First-principles data

TaWMo (Fmm2), (100) surface, 4.8 Å film by rev-vdW-DF2 (remark: doubtful: it includes the strain energy of another functional's geometry) → E_surf 3.78 J/m²
ordered Cd0.6Zn0.4Te (I-4m2, #119) by DFT (PBEsol) → enthalpy of formation -0.38 eV atom⁻¹
Co4PtNi3 (R3m, #160) by DFT (PBEsol) → DOS within ~0.2 eV of E_F 1.150 states/eV per atom, spin polarization near the Fermi level -71.82 %, largest local magnetic moment (spin contribution) 1.769 μB
In7PAsSb5 (P1, #1) by SOGGA → computed energy gap between occupied and unoccupied states 0.000 eV
NbW4Mo (010) (Cmm2, #35), film 13.4 angstroms in thickness by HISS → DOS within ~0.2 eV of E_F 0.457 states/eV per atom
Y2HfIrSi2 (P-4m2, #115) by r2SCAN meta-GGA → a 4.024 Å, lattice parameter c 7.463 Å, density 8.309 g/cc, mean NN distance 2.780 Å, average bond length from Hf to its 8 closest atoms 2.769 Å
GeHfO3 (11-20) (R3m, #160), film 5.8 angstroms in thickness by r²SCAN+D3(BJ) → ionization potential (IP) 6.43 eV
Hg3Zn3S4Se2 (Pmm2, #25), lithium-for-zinc substitution (LiZn) (site 3 of 3), 1 of 6 replaced by HSE06 hybrid DFT → computed maximum gap around the Fermi energy 1.217 eV, computed energy gap between occupied and unoccupied states 0.000 eV